Calculated properties

optB88-vdW run on La3NTeSe (space group P21/m), (010) surface, 8.4 Å film (remark: doubtful: it includes the strain energy of another functional's geometry) finished: surface energy = 1.0 J/m²
r²SCAN run on Nb4B2SnS (space group P-6m2), (11-20) face, 6.6 Å thin film finished: surface energy = 2.5 J/m²
HSE12 run on Hf2FeCu (space group P4/mmm), (110) surface, 4.4 Å film (remark: doubtful: it includes the strain energy of another functional's geometry) finished: surface energy = 1.8 J/m²
HSE run on intermetallic Hf2PdCu (space group P4/mmm), (110) face, 6.9 Å thin film (remark: doubtful: it includes the strain energy of another functional's geometry) finished: surface energy = 1.8 J/m²
GGA-PBEsol run on NaPrTiO4 (sodium praseodymium titanium oxide) (space group P4/nmm), (100) face, 7.4 Å thin film finished: surface energy = 0.8 J/m²
vdW-DF-cx run on SrHN (space group Pnma), (010) surface, 9.7 Å film (remark: doubtful: it includes the strain energy of another functional's geometry) finished: surface energy = 0.9 J/m²
HSE12s run on intermetallic BaPb3 (space group R-3m), (0001) face, 5.7 Å thin film (remark: doubtful: it includes the strain energy of another functional's geometry) finished: surface energy = 0.3 J/m²
GGA-PBEsol run on TiPdSi (space group Pnma), (110) surface, 8.0 Å film finished: surface energy = 2.4 J/m²
optB86b-vdW run on CrCo5Ga4 (space group P4/mmm), (101) surface, 8.3 Å film (remark: doubtful: it includes the strain energy of another functional's geometry) finished: surface energy = 2.6 J/m²
LDA run on BiNbO4 (space group Cmc21), (110) surface, 3.8 Å film (remark: doubtful: it includes the strain energy of another functional's geometry) finished: surface energy = 0.6 J/m²
r²SCAN+SOC run on Heusler YCu2In (space group Fm-3m), (110) surface, 9.2 Å film (remark: doubtful: it includes the strain energy of another functional's geometry) finished: surface energy = 1.3 J/m²
r²SCAN+D3(BJ)-ATM run on In3NSb2 (space group I-4m2), (100) face, 6.3 Å thin film finished: surface energy = 0.5 J/m²
LDA run on Sc3SeS2 (space group Immm), (100) face, 5.5 Å thin film (remark: doubtful: it includes the strain energy of another functional's geometry) finished: surface energy = 1.2 J/m²
HSE run on RhPt5 (space group P4/mmm), (110) surface, 3.9 Å film (remark: doubtful: it includes the strain energy of another functional's geometry) finished: surface energy = 2.1 J/m²
r²SCAN+D3(BJ)+SOC run on Ba2CdB2O6 (space group C2/m), (100) face, 8.5 Å thin film finished: surface energy = 1.0 J/m²
GGA-PBEsol run on Ti2IrGe2 (titanium iridium germanide) (space group P4/mnc), (101) face, 9.6 Å thin film finished: surface energy = 1.5 J/m²
HSE run on intermetallic Au2InSn (space group Pmmn), (100) face, 6.4 Å thin film (remark: doubtful: it includes the strain energy of another functional's geometry) finished: surface energy = 0.7 J/m²
r²SCAN run on intermetallic PtAuAg2 (space group R-3m), (11-20) face, 8.4 Å thin film finished: surface energy = 1.3 J/m²
HSE run on RbAgC2 (rubidium silver carbide) (space group P4/mmm), (110) face, 15.8 Å thin film finished: surface energy = 0.1 J/m²
MACE-MPA-0 (machine-learned potential) run on TiTaAlN (space group P-6m2), (11-20) surface, 7.5 Å film finished: surface energy = 2.1 J/m²
HSE run on Pt3Pd2Ga (space group C2/m), (010) surface, 12.5 Å film (remark: doubtful: it includes the strain energy of another functional's geometry) finished: surface energy = 1.7 J/m²
PET-OMat-S (machine-learned potential) run on FeCo3 (space group I4/mmm), (100) surface, 7.0 Å film finished: surface energy = 2.6 J/m²
r²SCAN run on HfTi2SiO8 (space group Imm2), (100) face, 9.6 Å thin film finished: surface energy = 1.0 J/m²
GGA-PBEsol run on intermetallic ScV2Ga4 (space group I4/mmm), (101) face, 4.0 Å thin film finished: surface energy = 1.6 J/m²